When cubic Zr8P7 (P4_332) (spin-restricted) is calculated with r²SCAN, the formation energy per atom is -1.44 eV per atom.
When monoclinic ordered W0.2Mo0.8Te0.8Se1.2 (Cm) is calculated with r²SCAN, the formation energy per atom is -0.52 eV per atom.
We ran r²SCAN on LaY2Ga (P4/mmm) and found that its formation energy per atom is -0.24 eV per atom.
We ran r²SCAN on RbVB2O6 (Cc) and found that its formation energy per atom is -2.54 eV per atom.
We ran r²SCAN on NaMoO3 (Pnma) and found that its formation energy per atom is -2.19 eV per atom.
We ran r²SCAN on tetragonal Ba2ThZrO6 (P4/mbm) and found that its formation energy per atom is -3.58 eV per atom.
When tetragonal NaNiCuP2 (I-4m2) is calculated with r²SCAN, the formation energy per atom is -0.45 eV per atom.
We ran r2SCAN+rVV10 on cubic Rb2NaYCl6 (Fm-3m) and found that its formation energy per atom is -2.48 eV per atom.
When tetragonal ordered K0.25Na0.75AlSiO4 (I-4) is calculated with r²SCAN, the formation energy per atom is -2.97 eV per atom.
When orthorhombic Cs2GeI3Cl (Imm2) is calculated with r2SCAN+rVV10, the formation energy per atom is -1.33 eV per atom.
We ran r²SCAN on CoCuAl2 (Cmme) and found that its formation energy per atom is -0.35 eV per atom.
We ran r²SCAN on tetragonal HoCuAs2 (P4/nmm) and found that its formation energy per atom is -0.93 eV per atom.
We ran r²SCAN on monoclinic TlBiO2 (Pm) and found that its formation energy per atom is -1.04 eV per atom.
We ran r²SCAN on triclinic Pb2(BO3)F (P1) and found that its formation energy per atom is -2.01 eV per atom.
When NaAcPo2 (R-3m) is calculated with HSE, the formation energy per atom is -1.39 eV per atom.
When Zn3SeS2 (Cmc21) is calculated with HSE, the formation energy per atom is -0.93 eV per atom.